Computed values

W (Im-3m), ordered alloy with Se on 1 of 16 W sites, neutral W15Se cell of symmetry Pm-3m, in tension along [100], other stresses relaxed by RPBE => true stress σ at a tensile strain of 1% 3.17 GPa, true stress σ at a tensile strain of 2.5% 7.51 GPa, true stress σ at a tensile strain of 5% 13.5 GPa, true stress σ at a tensile strain of 7.5% 18.0 GPa, true stress σ at a tensile strain of 10% 21.0 GPa, true stress σ at a tensile strain of 12.5% 22.6 GPa
Ru (P63/mmc, hexagonal), ordered substitutional alloy with Li occupying 1/16 of the Ru sites, neutral Ru15Li cell of symmetry P-6m2, in tension along [0001], other stresses relaxed by r²SCAN (remark: run without spin, though a magnetic state lies lower at the highest stress) => true stress σ at a tensile strain of 15% 31.1 GPa, true stress σ at a tensile strain of 17.5% 30.6 GPa, true stress σ at a tensile strain of 20% 29.5 GPa